Simulation summary

harmonic phonons (r2SCAN+U, with PBEsol+U's Born charges) gives orthorhombic Ba₃Mn₇O₁₀ (space group Pmmn, orthorhombic) a lowest phonon among the waves that double the cell (negative if imaginary) by r2SCAN+U of -49 cm⁻¹, a highest phonon at Γ without the LO shift by r2SCAN+U of 569 cm⁻¹, a most imaginary phonon (negative, or 0 if there is none) by r2SCAN+U of -49 cm⁻¹, a lowest optical phonon at Γ (negative if imaginary) by r2SCAN+U of -49 cm⁻¹ and a top of the phonon spectrum by r2SCAN+U of 570 cm⁻¹.